Task: estimate the r2SCAN molecular dynamics result for one impact of a neutral 6.8 eV Xe atom on bare Pt(111) (incident at 30° from the normal, on a line that passes 1.38 Å from Pt at the top and 1.12 Å from Pt at the top, slab at 0 K) (remark: one trajectory, not a mean).
Answer: kinetic energy of the atoms that stay (at the run's end, after 395 fs) 1.35 eV, gain in potential energy (at the run's end, after 395 fs) 1.35 eV and energy carried off by the damping that stands for the surrounding solid (at the run's end, after 395 fs) 0.82 eV

Q: What does r2SCAN molecular dynamics give for one impact of a neutral 25 eV Ar atom on Cl-Si(100)(2×1) with one Si-Cl bond on each dimer atom (incident along the normal, on a line that passes 0.51 Å from Cl 1.9 Å above the top and 0.27 Å from Si at the top, slab at 0 K) (remark: one trajectory, not a mean)?
A: The kinetic energy of the atoms that stay (at the run's end, after 482 fs) is 7.01 eV, the gain in potential energy (at the run's end, after 482 fs) is 9.82 eV and the energy carried off by the damping that stands for the surrounding solid (at the run's end, after 482 fs) is 7.87 eV.

Q: What does r2SCAN molecular dynamics give for one impact of a neutral 15 eV He atom on pristine tungsten (100) surface (incident along the normal, on a line that passes 0.90 Å from W at the top and 1.31 Å from W 1.5 Å below the top, slab at 0 K) (remark: one trajectory, not a mean)?
A: The kinetic energy of the atoms that stay (at the run's end, after 106 fs) is 0.28 eV, the gain in potential energy (at the run's end, after 106 fs) is 0.56 eV and the energy carried off by the damping that stands for the surrounding solid (at the run's end, after 106 fs) is 0.04 eV.

Task: estimate the r2SCAN molecular dynamics result for one impact of a neutral 25 eV Ne atom on clean monoclinic HfO<sub>2</sub>(-111) surface (incident along the normal, aimed at a point 0.1 Å from the highest Hf atom, on a line that passes 1.69 Å from O at the top and 0.10 Å from Hf 0.9 Å below the top, slab at 0 K) (remark: one trajectory, not a mean).
Answer: kinetic energy of the atoms that stay (at the run's end, after 137 fs) 2.89 eV, gain in potential energy (at the run's end, after 137 fs) 5.97 eV and energy carried off by the damping that stands for the surrounding solid (at the run's end, after 137 fs) 0.20 eV